Calculated properties

Crystal & Space group & Case & Functional & Density of electronic states g(E) within roughly 0.2 eV on either side of the Fermi level [states/eV per atom] \\
\hline
TiSrH$_4$ & R-3m, No. 166 & under 2 GPa & WC & 0.346 \\